DFT results

Formula  System  Functional  Remark  Surface energy (mean of both faces, relative to the crystal and free H2O at 0 K) [J m-2]  Adsorption energy per H$_{2}$O relative to the bare film (negative if favorable) [eV]
substrate-free ZrO$_{2}$ film 2 cation layers thick, cut parallel to the (111) plane of the monoclinic P21/c crystal  H$_{2}$O coverage of 4 per 49 Å² on each side  HSE06 on r2SCAN+rVV10 geometries  the same calculation in r2SCAN+rVV10 missed its lab check  -0.08  -1.001